Simulation summary

CaZn4Ge3 in P4/mmm, Al substituting for Ge (5-fold site), 1 in 12; DFT (PBEsol); substitution energy 0.2 eV
Ti3TaAl2N2 (titanium tantalum aluminum nitride) in P3m1, no. 156, substitutional carbon on the nitrogen site (next to 3 Ta and 3 Ti), substituted fraction x = 1/8; r2SCAN+D3(BJ) (remark: doubtful); substitution energy 1.2 eV
SnGe11 (tin germanide) in Pm, no. 6, substitutional phosphorus on the germanium site (site 1 of 11), substituted fraction x = 1/44; SevenNet-0 (machine-learned potential); substitution energy 0.0 eV
Rh-Co-Al compound RhCo4Al5 in P4/mmm, no. 123, substitutional nickel on the rhodium site, substituted fraction x = 1/4; DFT (PBEsol); substitution energy 0.9 eV
MgVO3 (magnesium vanadium oxide) in Cmcm, no. 63, substitutional selenium on the magnesium site, substituted fraction x = 1/8; r2SCAN meta-GGA; substitution energy 6.5 eV
CaRh2GaSi (calcium rhodium gallium silicide) in I4mm, no. 107, substitutional zinc on the silicon site, substituted fraction x = 1/5; BLYP (remark: doubtful: it includes the strain energy of another functional's geometry); substitution energy 1.1 eV
strontium orthostannate in P42/ncm, no. 138, substitutional sodium on the tin site, substituted fraction x = 1/4; r2SCAN+D3(BJ)-ATM; substitution energy 7.1 eV
manganese in I-43m, no. 217, copper on a lattice site (site 1 of 4), substituted fraction x = 1/29; MACE-MPA-0 (machine-learned potential); substitution energy 0.6 eV
pentatungsten trisilicide in C2/c, no. 15, substitutional hafnium on the tungsten site (15-fold site), substituted fraction x = 1/20; PET-OMAD-S (machine-learned potential); substitution energy -0.9 eV
TaVN (tantalum vanadium nitride) in P3m1, no. 156, substitutional niobium on the tantalum site, substituted fraction x = 1/9; r2SCAN meta-GGA; substitution energy 0.0 eV
Ti-Co-Cu-Al compound Ti2CoCu3Al2 in Pm, no. 6, substitutional mercury on the aluminum site (5-fold site), substituted fraction x = 1/8; r2SCAN meta-GGA; substitution energy 1.3 eV
AlB2P2As in C2, no. 5, substitutional selenium on the phosphorus site (next to 2 Al and 2 B), substituted fraction x = 1/12; HSE06 hybrid DFT; substitution energy 0.6 eV